First-principles data

SrNbO3 (space group Cmcm), at 5 GPa by RPBE => theoretical energy band gap 0.0 eV
Al3AsPSb (space group P3m1), external pressure of 6 GPa by PET-MAD-S 1.6 (machine-learned potential) => average volume per atom 22 Å^3/atom
CuGaPCl (space group R3m), +3% uniaxial strain along [0001] by GGA-PBE => strain energy 4.626 meV per atom, axial stress under uniaxial loading (tensile positive) 2.467 GPa
Zn3STe2 (space group Cm), -1.5% biaxial strain in the (010) plane by GGA-PBE => theoretical lowest direct band-gap energy E_dir 0.633 eV